Computed values

According to DD-PBE0 on HSE06 geometries, the Al–Al complex (Al_{In}–Al_{In}) in bixbyite In2O3 in #206 (charge +1, spin 1/2, on the In site with 6 O at a mean 2.18 Å and the In site with 6 O at a mean 2.19 Å, about C1 symmetry, nucleus: In with 6 O at 2.17 to 2.22 Å, 3.88 Å from the atom with the most spin) (remark: the isotropic part lacks core polarization) has a ¹¹⁵In isotropic hyperfine constant of -47.9 MHz and an anisotropic ¹¹⁵In hyperfine interaction constant b (A∥ = a + 2b) of 2.03 MHz.